At the MACE-MPA-0 (machine-learned potential) level, tetragonal WMnFeGa (P4_222) (P = 10 GPa) shows an average volume per atom of 12.4 Å³/atom.

At the vdW-DF2 level, orthorhombic BaCaIn2Bi4 (Imma) (remark: doubtful: it includes the strain energy of another functional's geometry) shows an enthalpy of formation of -0.34 eV/atom.

At the HSE06 hybrid DFT level, MgZn3Se3Te (Imm2) shows a theoretical minimum direct band gap of 1.904 eV.

According to HSE06+D3(BJ), TaPt4Se8Te2 (P3m1) has a theoretical band gap of 0.00 eV.

At the r2SCAN meta-GGA level, Ba4Sr3MgGe4 (Pm) (+1.5% biaxial strain in the (001) plane) shows an average volume per atom of 35.0 Å³/atom.

At the DFT (PBEsol) level, Mg2Cd4Se2S3Te (Cm) (+3.6% shear strain between [100] and [010]) shows a conduction-band effective mass of 0.12 mₑ.

According to BEEF-vdW, orthorhombic AgAuBi8 (C222) (remark: doubtful) has a power reflection coefficient at 589 nm of 66.53 % and a k at 589 nm of 4.260.

At the DFT (PBEsol) level, Ni5Al2In (Cmmm) shows an average volume per atom of 12.2 Å³/atom.

According to HSE06 hybrid DFT, monoclinic AgPd7Al8 (Cm) has an electronic density of states near the Fermi level (within about 0.4 eV) of 0.294 states/eV per atom.

At the DFT (PBEsol) level, CdSiP2 (I-42d) shows a theoretical band gap of 1.23 eV. In experiments on it, the band gap is 2.2 eV.

At the DFT (PBEsol) level, Na2PuCl6 (C2/m) shows a net spin moment of 0.44 Bohr magnetons per atom.

According to DFT (PBEsol), Ga6AlP6Sb (R3m) has an average volume per atom of 21.2 Å³/atom.

According to AM05, triclinic BaSbH (P1) (remark: doubtful: it includes the strain energy of another functional's geometry) has an enthalpy of formation of -0.71 eV/atom.

At the HSE06 hybrid DFT level, orthorhombic KAgO2 (Pmmm) shows a theoretical minimum direct band gap of 2.844 eV and a reciprocal of the direction-averaged inverse hole effective mass of 1.665 mₑ.

At the AM05 level, orthorhombic Cd2Sn2STe3 (Pmmm) shows an average volume per atom of 27.2 Å³/atom.

According to r2SCAN+rVV10, V5CdC2 (Immm) has an electronic density of states near the Fermi level (within about 0.2 eV) of 0.513 states/eV per atom.

At the optPBE-vdW level, rhombohedral Sr8CuN4 (R-3m) shows an electronic density of states near the Fermi level (within about 0.4 eV) of 0.279 states/eV per atom.

At the BEEF-vdW level, PdAgCuO4 (Imma) shows an electronic density of states near the Fermi level (within about 0.4 eV) of 0.543 states/eV per atom.

According to HSE06 hybrid DFT, monoclinic ordered GeSe0.5Te0.5 (Cm) has an average volume per atom of 25.4 Å³/atom.

At the vdW-DF-C09 level, trigonal TlGaSTe (P3m1) ((0001) biaxial strain, ε = +3%) shows an average volume per atom of 29.8 Å³/atom.

According to PET-OMat-S (machine-learned potential), hexagonal ZnPd3 (P6_3/mmc) has a G_Hill of 33.85 GPa, a modulus of elasticity (Hill average) of 94.71 GPa, an elastic stiffness constant C11 of 203.0 GPa, an elastic stiffness constant C12 of 145.2 GPa, an elastic stiffness constant C13 of 117.0 GPa and an elastic stiffness constant C33 of 242.9 GPa.

At the MACE-MPA-0 (machine-learned potential) level, Tl2CuCl2Br2 (I4/mmm) shows an enthalpy of formation of -0.83 eV/atom.

At the HSE06 hybrid DFT level, monoclinic TaW5 (C2/m) shows a theoretical band gap of 0.00 eV.

At the r2SCAN meta-GGA level, orthorhombic CoPt3Ni4 (Imm2) ((100) biaxial strain, ε = +1%) shows an average volume per atom of 12.7 Å³/atom.

According to PET-OMAD-S (machine-learned potential), monoclinic Li7Mg5Ni4Ag2 (Cm) ((001) biaxial strain, ε = +1%) has an average volume per atom of 15.0 Å³/atom.

At the TPSSh level, SrBi2TiO6 (R3) (at 6 GPa) shows a theoretical minimum direct band gap of 3.750 eV.

At the rVV10 level, tetragonal Pt5PbP (P4/mmm) (under biaxial strain of +2.4% in the (110) plane, other dimensions fixed) shows an electronic density of states near the Fermi level (within about 0.2 eV) of 0.368 states/eV per atom.

At the rSCAN level, tetragonal ordered In0.5Ga0.5Se (P4_2/m) shows a conduction-band effective mass of 0.34 mₑ.

At the GFN1-xTB (tight binding) level, Ti3TaSe8 (P-3m1) (remark: doubtful: it relaxed to a cell whose proportions differ from the given one's by over 8%) shows an electronic density of states near the Fermi level (within about 0.4 eV) of 1.375 states/eV per atom.

According to HSE06 hybrid DFT, Ca4Ti3O10 (I4/mmm) (at 20 GPa) has a theoretical minimum direct band gap of 3.937 eV.

According to DFT (PBEsol), cubic Cd6TiO8 (Fm-3m) (P = 4 GPa) has an average volume per atom of 13.0 Å³/atom.

According to DFT-LDA, tetragonal Sr2PtCoSi2 (P-4m2) has an average volume per atom of 21.9 Å³/atom.